Computed values

compound & space group & theory & result & observed \\
\hline
NbSbO$_4$ & Cc, #9 & r2SCAN & volumetric mass density 5.62 g/cc; decomposition energy ΔE$_d$ (compound minus competing phases) 5 meV per atom; atomisation energy per atom 5.69 eV/atom & NbSbO4 (stibiocolumbite, Pna21): density 5.728 g/cm³ (calculated from X-ray cell) \\
Pd$_4$Zn$_3$I & I4/mmm, #139 & r2SCAN+rVV10 & volumetric mass density 9.03 g/cc; decomposition energy ΔE$_d$ (compound minus competing phases) 58 meV per atom; atomisation energy per atom 3.53 eV/atom; electronic DOS g(E$_F$) 0.33 per eV per atom & - \\
titanyl bromide (TiOBr$_2$) & Imm2, #44 & r2SCAN+D4 & volumetric mass density 4.16 g/cc; decomposition energy ΔE$_d$ (compound minus competing phases) 110 meV per atom & TiOBr2 (phase not stated): density 3.42 g/cm³ (293 K) \\
Sr$_2$RhHg & Fm-3m, #225 & PBEsol & volumetric mass density 7.71 g/cc; electronic DOS g(E$_F$) 0.57 per eV per atom & - \\
Li$_2$SnGeO$_4$ & Cm, #8 & PBEsol & volumetric mass density 4.63 g/cc & - \\
LaCuSb$_2$ & P4/nmm, #129 & r2SCAN+rVV10 & volumetric mass density 7.49 g/cc; decomposition energy ΔE$_d$ (compound minus competing phases) -14 meV per atom; atomisation energy per atom 4.33 eV/atom; electronic DOS g(E$_F$) 0.36 per eV per atom & - \\
SnGeRu$_2$Se$_2$ & Pm, #6 & r2SCAN+rVV10 & volumetric mass density 8.30 g/cc; decomposition energy ΔE$_d$ (compound minus competing phases) 56 meV per atom; atomisation energy per atom 4.72 eV/atom & - \\
Sr2GeP4 & I-42d & r2SCAN & volumetric mass density 3.55 g/cc; decomposition energy ΔE$_d$ (compound minus competing phases) 47 meV per atom; atomisation energy per atom 3.80 eV/atom & - \\
CsLaO$_2$ & P6$_3$/mmc, #194 & PBEsol & volumetric mass density 6.15 g/cc & - \\
cubic perovskite cesium magnesium chloride & Pm-3m, #221 & r2SCAN & volumetric mass density 3.34 g/cc; decomposition energy ΔE$_d$ (compound minus competing phases) 25 meV per atom; atomisation energy per atom 3.51 eV/atom & CsMgCl3 (hexagonal, CsNiCl3 type, P63/mmc): density 3.07 g/cm³ (single crystal, directly measured density) \\
NaTlO & P2$_1$/m, #11 & r2SCAN+rVV10 & volumetric mass density 7.07 g/cc; atomisation energy per atom 3.21 eV/atom & - \\
Rb$_4$CdSb$_2$ & R-3m, #166 & r2SCAN+rVV10 & volumetric mass density 3.40 g/cc; decomposition energy ΔE$_d$ (compound minus competing phases) -12 meV per atom; atomisation energy per atom 1.99 eV/atom & - \\